* Zn2Hg2Se3Te (Cm, No. 8), (001) in-plane biaxial strain of +2.4%: Stillinger-Weber (force field) energy relative to the unstrained structure 7.978 meV/atom, mean in-plane stress (negative in compression) 1.963 GPa
* In5NP3As (Imm2, No. 44), uniaxially strained by -3% along [100]: GFN1-xTB (tight binding) energy relative to the unstrained structure 4.966 meV/atom, uniaxial stress σ (positive in tension) -2.153 GPa
* LiNaK2SSe (Pmm2, No. 25), (100) in-plane biaxial strain of +0.5%: vdW-DF-C09 energy relative to the unstrained structure 0.217 meV/atom, mean in-plane stress (negative in compression) 0.277 GPa
* aluminum nitride (F-43m, No. 216), uniaxially strained by +3% along [001]: DFT-PBEsol energy relative to the unstrained structure 5.450 meV/atom, uniaxial stress σ (positive in tension) 5.872 GPa
* TeSe2 (C2, No. 5), (010) in-plane biaxial strain of -0.75%: DFT (LDA) (remark: doubtful: it relaxed to a cell whose proportions differ from the given one's by over 8%) energy relative to the unstrained structure 0.971 meV/atom, mean in-plane stress (negative in compression) -0.773 GPa
* ordered In0.5Al0.5P (P3m1, No. 156), (0001) in-plane biaxial strain of +3%: DFT (LDA) energy relative to the unstrained structure 19.63 meV/atom, mean in-plane stress (negative in compression) 4.650 GPa
* Ga3InTe3S (P3m1, No. 156), (0001) in-plane biaxial strain of +2%: PET-OMAD-S+D3(BJ) (machine-learned potential) energy relative to the unstrained structure 5.908 meV/atom, mean in-plane stress (negative in compression) 1.682 GPa
* Sr2CN2F2 (P-3m1, No. 164), uniaxially strained by +1% along [1-100], zero transverse strain: optB88-vdW energy relative to the unstrained structure 0.560 meV/atom, uniaxial stress σ (positive in tension) 1.052 GPa